Q: What does DD-RSH-CAM give for a Mo interstitial in Te-I (remark: an unsure finite-size correction; a lower state may be missing; spin-orbit coupling matters here, and is left out; less sure for a partly filled d or f shell; a charge may not be stable; this method missed its lab check)?
A: The charge-state transition level (2+/+) under the CBM is 0.26 eV and the charge-state transition level (+/0) under the CBM is 0.11 eV.

Q: What does DFT-PBEsol give for the band of the C-C stretch of CH bonded to two C and Ru (the 3rd highest in wavenumber of 4 such; one mode per cell) at the reacting site after the step RuCp2 → C10H9Ru* + H* (RuCp2 dissociates at a C-H bond of a ring) on pristine Ru(0001) (1.0 nm² supercell) (remark: not checked against measurements; the product may have lower forms)?
A: The IR intensity per cell from the dynamic dipole normal to the surface is 4.1 km/mol.

Q: What does PBEsol on HSE06 geometries give for Hf-site Zr neighboring O-site C in monoclinic HfO₂ (space group P2₁/c, No. 14) (charge -1, spin 1/2, on the O site with 4 Hf at a mean 2.20 Å, about C1 symmetry, nucleus: Hf with 6 O at 2.08 to 2.24 Å and 1 C at 2.21 Å, 2.21 Å from the atom with the most spin) (remark: this charge is never the stable one)?
A: The Voronoi atomic spin population ρ is 0.000 electrons.

Q: What does LAK on r²SCAN geometries give for an O atom (bonded to 3 In; 3.67 Å from the defect) at an O vacancy holding one H (charge -1; as H on metal; the missing O was bonded to 3 In and 1 Ga; nearest metals Ga at 1.7 Å, In at 1.9 Å, In at 2.4 Å, In at 2.5 Å and In at 3.6 Å) in amorphous In-Ga mixed oxide with a molar In-to-Ga ratio of 3:1 (remark: such values missed their lab check; a learned potential made the glass; it may ionize in a larger cell; metals trap two of the electrons, and in HSE06 such forms are almost never as stable as charge +1)?
A: The C_Q(¹⁷O) is 3.92 MHz.

Task: estimate the PBEsol (partly with r²SCAN force constants) + T-matrix and Boltzmann transport result for Ga-site W in alpha-Ga₂O₃ (space group R-3c, No. 167) (direction-averaged, q = +3, n_def = 1e20 cm⁻³, carrier-phonon scattering not included) (remark: the same calculation in r2SCAN missed its lab check on dopants that give free carriers; the defect's scattering is probably a little low).
Answer: relative lowering of the 300 K lattice thermal conductivity 25 % and increase in thermal resistivity at 300 K 22 m K/kW

Q: What does ωB97M-V/SMD//B3LYP-D4 give for the aqueous oxidation of the Si-Si bond of SiF3-Si(SiH3)(GeH3)2 (a cluster model of SiGe) by HO2⁻ (3 further explicit waters, etchant at 1 mol/L, multistep oxidation) (remark: this method missed its lab check; no saddle was found, so a constrained structure stands in for it)?
A: The electronic energy of the Si–O bond-forming first transition state with respect to the separated reactants is -34.4 kJ mol⁻¹.

Q: What does DD-r²SCAN give for a F interstitial neighboring In-site Hf in InGaZnO₄ (space group P2/m, No. 10) (cation-ordered model, 6-fold O-coordinated In site, mean neighbour distance 2.19 Å, spin moment 0 μB at charge +2 and 1 μB at charge +1) (remark: the same atoms are lower as another defect; a lower electronic state was found; such barriers missed their lab check, and real ones can be far lower)?
A: The classical barrier to hole trapping by the defect in charge state +1, from configuration-coordinate curves is 0.55 eV.

Q: What does r²SCAN on HSE06 geometries give for W at a substitutional site in Ge (at the measured lattice, charge 0, spin 1, about Td symmetry, nucleus: Ge with 4 Ge at 2.45 Å, 4.03 Å from the atom with the most spin, mean of 12 alike) (remark: the isotropic part lacks core polarization)?
A: The ⁷³Ge isotropic HF parameter a is -7.90 MHz and the uniaxial part (A∥ − A_iso)/2 of the Ge-73 hyperfine tensor is -0.49 MHz.

Task: estimate the DD-PBE0 on HSE06 geometries result for La on Zr's site next to a vacancy of O in HfZrO4 (space group Pc) (polar orthorhombic phase, Hf and Zr in alternate (001) planes, charge 0, spin 1/2, on the O site with 1 Hf and 2 Zr at a mean 2.11 Å, about C1 symmetry, nucleus: La with 7 O at 2.30 to 2.81 Å, part of the defect, 3.71 Å from the atom with the most spin) (remark: the isotropic part lacks core polarization).
Answer: isotropic HFCC for lanthanum-139 373 MHz and anisotropic ¹³⁹La hyperfine coupling constant b (A∥ = a + 2b) 43.2 MHz

Task: estimate the DFT-PBEsol result for the band of the antisymmetric O-C stretch of CH bonded to two O (one mode per cell) at the reacting site after the step O-HfCl3* + HCOOH → O-HfCl2(O2CH)* + HCl (earlier: HfCl4 binds at O-H and loses Cl as HCl) on α-cristobalite SiO₂(101) with a single-silanol density of 4.9 nm⁻² (1.6 nm² supercell) (remark: such values missed their lab check in r2SCAN+rVV10; another conformer than in r2SCAN+rVV10; the product may have lower forms).
Answer: ω_harm 1564 cm^-1

Q: What does harmonic transition-state theory on RPBE//rev-vdW-DF2 give for CH₃CH₂OH* dissociation into CH₂CH₂OH* + H* on the Rh(111) surface at an acac coverage of 1.9 nm⁻² (1.57 nm² cell, acac: acetylacetonate) (remark: the reactant is unbound in this method, so this means little)?
A: The log10 k_fwd (s⁻¹) at 200 °C is 1.2, the log10 k_fwd (s⁻¹) at 300 °C is 3.0 and the log10 k_fwd (s⁻¹) at 400 °C is 4.3.

Q: What does DFT-r2SCAN give for an O atom (bonded to 3 Ga; 2.65 Å from the defect) at an O vacancy (charge 0; the missing O was bonded to 1 In and 2 Ga; nearest metals Ga at 1.6 Å, Ga at 2.1 Å, In at 2.2 Å, Ga at 3.0 Å and Ga at 3.3 Å) in amorphous In-Ga oxide (In:Ga = 1:5) (remark: not checked against measurements; a learned potential made the glass; with the core hole its sign may differ)?
A: The O 1s binding energy shift in the initial-state approximation, relative to the O mean in the pristine film is 0.42 eV and the ΔEB(O 1s, initial state) with respect to the same site in the defect-free cell is 0.17 eV.

Q: What does ωB97M-V/SMD//B3LYP-D4 give for the aqueous cleavage of the Si-N bond of SiF3-NHSiH3 (a cluster model of silicon nitride) by water (2 further explicit waters, in pure water, associative path) (remark: this method missed its lab check; ωB97M-V's Si-N barriers are far below those from measured etch rates)?
A: The gas-phase electronic component of the free-energy barrier at 25 °C is 26.7 kJ mol⁻¹, the continuum solvation correction ΔΔG_solv to the free-energy barrier at 25 °C is -42.7 kJ mol⁻¹, the ZPE contribution to ΔG‡ at 25 °C is 9.9 kJ mol⁻¹, the thermal enthalpy contribution to the Gibbs free energy of activation at 25 °C is -3.2 kJ mol⁻¹ and the −TΔS‡ at 25 °C is 50.3 kJ mol⁻¹.

Q: What does DFT-HSE06 give for Mg-site Ru in ordered Mg₀.₇₅Cd₀.₂₅Te (space group P-43m, No. 215) (ordered alloy)?
A: The highest stable charge state is 2 e and the lowest stable net charge is -1 e.

Task: estimate the DD-PBE0 on HSE06 geometries result for Zr-site Ti neighboring Zr-site Mg in monoclinic ZrO₂ (space group P2₁/c, No. 14) (q = -1, S = 1/2, approximately C1 symmetry) (remark: this charge is never the stable one).
Answer: net spin magnetization summed over all Mg sites 0.00 electrons, net spin magnetization summed over all O sites 1.03 electrons, net spin magnetization summed over all Ti sites 0.00 electrons and net spin magnetization summed over all Zr sites -0.03 electrons

Task: estimate the r²SCAN+rVV10 result for RuCp2 adsorbed on diamond(111), with one H on each top C atom (adsorbed without dissociation, 1.14/nm²) (remark: not checked against measurements).
Answer: adsorption energy, negative when adsorption is favourable -0.48 eV

Q: What does r²SCAN with half a core hole give for a hydroxyl's O at interstitial H (charge +1) in amorphous In-Ga-Zn oxide (In:Ga:Zn = 1:4:1) (remark: such values missed their lab check; a learned potential made the glass; some sites include a lasting rearrangement of the glass)?
A: The O K-edge NEXAFS centroid variability between sites (1 SD, n = 32) is 0.30 eV, the O K-edge XAS centroid (528–548 eV, 1 eV broadening, calibrated to the measured ZnO peak, averaged over the 7 O sites bonded to 2 Ga) is 540.37 eV, the site-averaged O K-edge NEXAFS centroid for the 6 atoms with a first coordination shell of 1 Ga and 1 Zn (528–548 eV window, 1 eV broadening, calibrated to the experimental peak position of ZnO) is 540.38 eV, the site-averaged O K-edge NEXAFS centroid for the 6 atoms with a first coordination shell of 1 In and 1 Ga (528–548 eV window, 1 eV broadening, calibrated to the experimental peak position of ZnO) is 540.19 eV, the site-averaged O K-edge NEXAFS centroid for the 3 atoms with a first coordination shell of 1 In and 2 Ga (528–548 eV window, 1 eV broadening, calibrated to the experimental peak position of ZnO) is 540.39 eV and the center of gravity of the O K-edge absorption from 528 to 548 eV (mean of the 4 sites coordinated to 1 In, 1 Ga and 1 Zn, with 1 eV broadening, energy scale calibrated to the measured ZnO peak) is 540.27 eV.

Q: What does harmonic transition-state theory on r²SCAN+rVV10//rev-vdW-DF2 give for the reaction Hf(CH3O)(MeCp)2(CH3)* → Hf(CH3O)(MeCp)(CH3)* + (MeCp)* on Si-terminated HfSi(210) (axes b < c < a) (remark: the same calculation in rev-vdW-DF2 missed its lab check on barriers; DFT didn't follow the whole path)?
A: The log10 k_fwd (s⁻¹) at 200 °C is 4.3, the log10 k_fwd (s⁻¹) at 300 °C is 6.1, the log10 k_fwd (s⁻¹) at 400 °C is 7.4, the log10 of the reverse rate constant in s⁻¹ at 300 °C, per site at unit coverages is -5.9 and the log10 of the reactive sticking coefficient at 300 °C is 0.0.

Q: What does DFT-r2SCAN give for Nb in fcc Ir at the Σ = 11 symmetric tilt boundary, GB plane (113), rotation axis [1-10] (one solute per 0.86 nm² of boundary area) (remark: only its sign was checked against measurements)?
A: The Rice-Wang embrittlement energy per solute atom, signed negative for embrittlers and positive for cohesion enhancers, solute not redistributed after cleavage is 0.42 eV and the change in ideal work of separation per area, solute remaining where cleavage leaves it is 0.08 J/m².

Q: What does DFT-PBEsol give for the band of the umbrella of GeH3 bonded to Ge (2 modes per cell) at the reacting site after the step Ge2H6(g) → GeH3* + GeH3* (at two bonded surface atoms (bare Ge and bare Ge)) on otherwise hydrogen-terminated Si(110) surface (1.3 nm² supercell) (remark: not checked against measurements; the product may have lower forms; rough, from few k-points)?
A: The IIR per cell (in-plane, x + y) is 370 km/mol.

Task: estimate the TASK on r²SCAN geometries result for anatase TiO₂:Sb (I41/amd) with Sb_Ti on 6.25% of Ti sites, 1.8×10²¹ cm⁻³ (periodic dopants in charge state q = 0, undoped lattice parameters from r2SCAN, w/o SOC) (remark: not checked against measurements).
Answer: Fermi energy referenced to the CBM (RBA, dopant-free host, same electron density) 0.431 eV and density of states at the Fermi energy for a rigid-band model of the pristine host with equal electron density 8.7e+21 per eV per cm³

Q: What does ωB97M-V/C-PCM//B3LYP-D4 give for the aqueous reaction SiF3(SiH2F) + H2O2 → SiF3(OSiH2F) + H2O (undissociated molecules at 1 mol/L in pure water, no explicit solvent) (remark: checked against only a few measurements)?
A: The ΔrG(25 °C) is -578.0 kJ mol⁻¹.

Task: estimate the DFT-r2SCAN result for an O atom (bonded to 1 Ga and 3 Zn; 3.46 Å from the defect) (the lower in coupling of 2 such) at an O vacancy holding two H (charge +2; as one H on metal and a hydroxyl; the missing O was bonded to 2 Ga and 1 Zn; nearest metals Ga at 1.9 Å, Ga at 1.9 Å, Ga at 2.9 Å, Zn at 3.0 Å and Zn at 3.3 Å) in amorphous Ga-Zn oxide (Ga:Zn = 1:2) (remark: such values missed their lab check; a learned potential made the glass).
Answer: C_Q(¹⁷O) -3.25 MHz and η (EFG) 0.51

Task: estimate the DFT-r2SCAN result for interstitial B at the Σ9 (221)[1-10] symmetric tilt grain boundary in fluorite CoSi2 (one solute per 1.27 nm² of boundary area) (remark: not checked against measurements; it's nearly two separate defects in one place; on the faces it's nearly two separate defects).
Answer: Rice-Wang embrittlement energy per solute atom, signed negative for embrittlers and positive for cohesion enhancers, solute not redistributed after cleavage -0.30 eV and free-surface segregation energy from its most stable form, which pushes one Co off its site into an interstice, in bulk CoSi2 (negative if bound) (solute left where the cleavage finds it) -0.32 eV

Task: estimate the DFT-HSE06 result for Ge on Cd's site in zinc-blende CdTe (space group F-43m) (in its lowest form at each charge) (remark: not checked against measurements).
Answer: ΔE^f (q = +1, EF = Ev, hydrostatic, ΔV/V0 = -1.5%) 12 meV, ΔE^f (q = +1, EF = Ev, hydrostatic, ΔV/V0 = +1.5%) -12 meV, E_form(ε_biax = -2%) − E_form(ε_biax = 0), (001) plane, q = +1, EF = EV 64 meV, E_form(ε_biax = +2%) − E_form(ε_biax = 0), (001) plane, q = +1, EF = EV 76 meV, ΔE^f (q = +1, EF = Ev, σ ∥ [110], ε = -1%) 42 meV and ΔE^f (q = +1, EF = Ev, σ ∥ [110], ε = +1%) 19 meV

Task: estimate the RPBE on rescaled r²SCAN geometries result for one bromine atom captured by a single vacancy in W (space group Pm-3n, No. 223) (most stable of the nonequivalent W vacancy sites) (remark: not checked against measurements).
Answer: log₁₀(N_vac/N_host) for a trapped Br fraction of 0.5 at T = 100 °C -101.2, log₁₀(N_vac/N_host) for a trapped Br fraction of 0.5 at T = 400 °C -56.4 and log₁₀(N_vac/N_host) for a trapped Br fraction of 0.5 at T = 800 °C -35.7

Q: What does DFT-r2SCAN give for an O vacancy near the o-HfO₂(100)/a-SiO₂ interface (d = 0.7 Å from interface 1, in the o-HfO₂ region) (remark: one site in one model; a lower state of another sort isn't counted; the same calculation in HSE06 missed its lab check)?
A: The defect charge transition energy (+2/+1) above the valence band edge of orthorhombic HfO₂ is 3.59 eV.

Q: What does ωB97X-D3(BJ) give for the pre-reactive complex in the gas-phase insertion reaction of NiCl₂ with SiCl₂ to give Ni(SiCl₃)Cl (on the triplet surface)?
A: The S − ΣS(free reactants) at 298 K, 1 bar is -150.3 J/(mol K), the bond length d_Ni–Cl of the additional bond between the two reacting species is 2.37 Å, the MBO(Ni–Cl) for the additional bond between reactants 1 and 2 is 0.47, the Hirshfeld charge of the first reactant fragment is -0.06 e and the sum of atomic spin populations over the first reactant is 1.88.

Task: estimate the DD-r²SCAN result for a Ga vacancy neighboring Ga-site Sn in GaAs (total magnetic moment 2 μB for q = 0 and 1 μB for q = -1).
Answer: charge-state transition level (0/−) referenced to the VBM 0.33 eV and charge-state transition level (0/−) under the CBM 1.01 eV

Q: What does ωB97M-V without VV10//ωB97X-D3(BJ) give for gaseous Ti(SiMe3)(OMe)3 (name: trimethoxo(trimethylsilyl)titanium) (remark: not checked against measurements)?
A: The mean static electronic polarisability is 24.1 Å³.

Q: What does harmonic transition-state theory on optB88-vdW//rev-vdW-DF2 give for the reaction CoH(tmeda)Cl* → Co(tmeda)Cl* + H* on Co(0001) (tmeda: tetramethylethylenediamine) (remark: the same calculation in rev-vdW-DF2 missed its lab check on barriers; a pose with a barely broken bond is lower; only an estimate, as no saddle converged)?
A: The log10 of the reverse rate constant in s⁻¹ at 300 °C, per site at unit coverages is 10.3.

Task: estimate the DFT-HSE06 result for Tc on Al's site in α-Al2O3 (space group R-3c) (charge +1, spin 3/2, about C3 symmetry, nucleus: Al with 6 O at 1.82 to 2.05 Å, 2.72 Å from the atom with the most spin).
Answer: ²⁷Al quadrupolar coupling constant 6.14 MHz, quadrupole asymmetry parameter 0.00, Voronoi atomic spin population ρ 0.002 electrons and PAW-sphere p spin population of the atom -0.001 electrons